DFT results

Ca2ScFe3O8 (Cm) was studied in r²SCAN, where its volume equals 11 Å3/atom.
NaMgBiI$_6$ (#149) was studied in r²SCAN (remark: doubtful), where its average electron effective mass equals 0.91 m_0.